{"formula": "single Au atom adsorbed on Cu(111)", "xc": "r2SCAN+rVV10", "distance to the nearest Cu atom (at the easiest hop's saddle) [Å]": 2.45, "height above the clean surface's outermost atom (at the easiest hop's saddle) [Å]": 1.98, "Bader charge (at the easiest hop's saddle) [e]": -0.32, "magnitude of its Hirshfeld spin moment (at the easiest hop's saddle) [μB]": 0.00}